HSE06 ΔSCF on r²SCAN+rVV10 geometries predicts that a surface Al atom (bonded to 5 O, and to F of the adsorbate; 1.9 Å below the adsorbate-free surface's top heavy atom) beside intact adsorbed XeF2 on amorphous Al2O3 surface at a coverage of 7.2 OH per nm² (surface coverage 0.90 nm⁻²) (remark: its lab check passed, but had no case like this; one small patch, and a learned potential made the glass; the surface is metastable, as it has a lower form; at best metastable, as a reacted form is lower) has an Al 2p3/2 CLS relative to the substrate component of 0.90 eV.